Simulation summary

r²SCAN run on O vacancy with added 2 H near the interface of SiO2 on Si(001) (model 3), 0.4 Å into the a-SiO2 from interface 1 (remark: one site in one model; this method missed its lab check) finished: Si-H bond distance, charge state 0 = 1.470 angstrom, harmonic Si-H stretching-mode wavenumber (q = 0) = 2318 cm-1, Si-H stretch wavenumber with anharmonic correction, charge 0 = 2262 cm-1, harmonic vibrational frequency of the Si-D stretch, charge 0 = 1668 cm-1, anharmonic Si-D stretch wavenumber at charge state 0 = 1639 cm-1
ωB97M-V/SMD//B3LYP-D4 run on the second intermediate in the aqueous cleavage of the Si-O bond of SiF3-OSi(OH)3 (a cluster model of SiO2) by OH⁻, 4 further explicit waters, etchant at 1 mol/L, associative path; at this point: adduct finished: WBI of the Si–O bond to the leaving group = 0.68, IAO partial charge of the central Si = 2.00 e, IAO atomic charge on the departing O atom = -1.03 e
PBEsol ΔSCF on r2SCAN+rVV10 geometries run on surface-hydroxylated m-ZrO2(-111) (4.5 OH_br/nm²), N atom (in C4H12N2Zr; bonded to 2 C and Zr, and to Zr of the surface) of the adsorbed product of the step O-H* + O-Zr(NMe2)3* → (O)2Zr(NMe2)2* + HNMe2 (earlier: Zr(NMe2)4 binds at O-H and loses NMe2 as HNMe2), adsorbate coverage of 0.75 per nm² (remark: not checked against measurements; the product may have lower forms) finished: N 1s BE shift vs. N bonded to 2 C and Zr in TDMAZ vapor = -0.30 eV
r²SCAN run on unpassivated a-Al2O3, one impact of a neutral 25 eV H atom, impacting along the normal, in-plane distances 0.79 Å from O (0.6 Å below the top) and 0.88 Å from Al (1.2 Å below the top), at 0 K, when the force on the projectile peaks (remark: not checked against measurements; one trajectory, not a mean; a learned potential made the glass) finished: relative potential energy (reference: substrate at rest, projectile far from the surface) = 11.39 eV
r²SCAN run on Hf0.5Zr0.5O2 in space group Pca2₁ (No. 29), (101) film with εxx = εyy = +3% in the film plane, one Hf16Zr16O64 SQS supercell, homogeneous reversal, former spacer layers carrying the polarization afterwards and former polar layers acting as spacers (remark: not checked against measurements; probably an upper bound; another path to the same state is lower) finished: ΔEsw (switching barrier) = 1.7 meV per formula unit
PBEsol ΔSCF on HSE06 geometries run on amorphous InGa3Zn2O8 capped with amorphous HfO2, Hf atom (bonded to 5 O at 1.94 to 2.41 Å and 1 F at 1.99 Å; bonded to the added F; 0.6 Å into the amorphous HfO2 from the interface) at an O vacancy with added F (charge +1; 1.1 Å into the amorphous InGa3Zn2O8 from the interface) in a stack (remark: atoms' shifts narrowly missed their lab check; one small model of the interface; includes a wider rearrangement of the stack; the frozen core made Hf's shifts 21% too large in test molecules) finished: Hf 4f binding energy shift with respect to the same atom without the defect = -0.32 eV, Hf 4f chemical shift due to initial-state effects, relative to the same atom in the defect-free system = -0.46 eV, Hf 4f chemical shift due to final-state effects, relative to the same atom in the defect-free system = 0.14 eV
RPBE//rev-vdW-DF2 run on bond scission in (CH3)2NNH2* to give N(CH3)2* and NH2* on Ru(0001) with a pre-existing CO adlayer of density 9.8 nm⁻², surface cell area 1.02 nm² (remark: the layer rearranges into a higher form than its reference, and a lower one may exist) finished: coverage-induced shift of the transition-state energy from its clean-surface value, both relative to the gas phase = 2.15 eV
LAK ΔSCF on r2SCAN geometries run on W(110)–amorphous Al2O3–W(110) junction with O added at an areal density of 6.2 nm⁻², O atom (bonded to 3 Al at 1.75 to 1.80 Å; 2.4 Å from the defect's centre; 3.4 Å into the amorphous Al2O3 from the electrode's outer plane) at F on O's site (1.8 Å into the amorphous Al2O3 from the electrode's outer plane) in a stack (remark: atoms' shifts narrowly missed their lab check; one small model of the interface; the stack has a lower, rebuilt form; includes a wider rearrangement of the stack; atoms move off their sites) finished: O 1s binding energy shift with respect to the same atom without the defect = -0.51 eV
r2SCAN+rVV10 run on hydrogenated amorphous SiC with 42 atomic percent hydrogen (simulated as Si40C44H60), reaction Si-Si + CH3OH → Si-OCH3 + H-Si of one molecule with one Si-Si bond, at one 2.39 Å bond picked for a low transition state, with the attacked Si bonded to 2 C and 2 Si, and the leaving Si to 1 H, 2 C and 1 Si at angles of 98°, 116° and 116° to the bond, at the transition state (remark: the glass is a bond-switching model) finished: atoms-in-molecules (AIM) charge on the Si undergoing attack = 1.85 e, Bader effective charge of the departing Si atom = 1.76 e, Bader charge of the molecule-derived O = -1.29 e, Bader charge on the transferred H atom = 0.41 e
r²SCAN run on MoP [P-6m2], WC-type structure, in shear on (0001) along [1-100], other stresses relaxed finished: normal strain εn across the shear plane at γ = 19.2% = 1.6 %, normal strain εn across the shear plane at γ = 21% = 1.7 %
HSE06 on r2SCAN+rVV10 geometries run on Al-doped polar orthorhombic HfO2 (Pca2₁) with Al on 12.5% of cation sites and charge-compensating vacancies on 3.12% of O sites, (111) layer under equibiaxial strain of 0%, one Hf28Al4O62 special quasi-random cell, domain-wall-free switching through Pbcm with oxygen displaced across the cation layers (remark: a more distorted form of the stress-free polar phase is lower) finished: calculated bandgap (at the transition state) = 4.95 eV
HSE run on zinc-blende InP, complex of a N-on-P substitution and an O-on-P substitution, charge 0, spin 1/2, about Cs symmetry, nucleus: P with 4 In at 2.55 to 2.60 Å, 4.44 Å from the atom with the most spin, mean of 2 alike (remark: the isotropic part lacks core polarization) finished: ³¹P principal hyperfine coupling constant (smallest in magnitude) = 45.2 MHz, ³¹P principal hyperfine coupling constant (intermediate in magnitude) = 45.8 MHz, ³¹P A-tensor principal component of greatest magnitude = 57.9 MHz
PBE0-D3(BJ)/SMD//B3LYP-D4 with no outer waters run on the aqueous conversion of [Te(HO2)2(OH)2(H2O)] (distorted square pyramidal, singlet, ligand bound by 2 O, protonated at O ×2) to [Te(HO2)2(OH)2] (seesaw, singlet, ligand bound by 2 O, protonated at O ×2), balanced by liquid water; ligand, in any protonation state: peroxide (remark: not checked against measurements) finished: standard ΔG at 25 °C = -5.5 kJ mol⁻¹
r2SCAN+rVV10 run on a-Al2SiO5, one Ne atom, lowest-energy site in one cell, centered 2.54 Å from the nearest atom of the pristine glass, shortest contact Ne–O 2.61 Å (remark: not checked against measurements; a learned potential made the glass) finished: insertion energy (from the gas phase, negative when bound) = 0.01 eV, ZPE correction to the solution energy = 0.03 eV
r2SCAN+rVV10 run on vacuum-separated HfO2 (-111) slab containing 5 cation layers and constructed from the monoclinic structure (space group P21/c), after adsorption of 6 H2O per 44 Å² on each of the two surfaces (remark: not checked against measurements; some molecules are loosely bound and turn easily; sensitive to the arrangement of H; the k-mesh can miss a band edge) finished: electron affinity (EA) based on the bulk conduction band edge, averaged over the top and bottom surfaces = 1.00 eV
HSE06 on r2SCAN geometries run on amorphous In-Ga oxide (In:Ga = 1:1), O atom (bonded to 1 In and 2 Ga at 1.81 to 2.14 Å), defect-free, quenched sample 5 (remark: such values missed their lab check; a learned potential made the glass) finished: ¹⁷O quadrupole coupling constant (C_Q) = 5.19 MHz